Calculated properties

Compound & Case & Functional & Remark & Oxygen-17 quadrupolar coupling C_Q [MHz] \\
\hline
non-crystalline InGaZnO$_4$ & O atom (bonded to 2 In, 1 Ga and 1 Zn at 1.91 to 2.60 Å), defect-free quenched configuration #7 & HSE06 on r2SCAN geometries & such values missed their lab check; a learned potential made the glass & -2.00 \\
amorphous phase of In-Ga-Zn-O with 4:1:1 cation stoichiometry & O atom (bonded to 3 In and 1 Ga at 1.88 to 2.41 Å), defect-free quenched configuration #1 & r2SCAN with semicore states & such values missed their lab check; a learned potential made the glass & -3.36 \\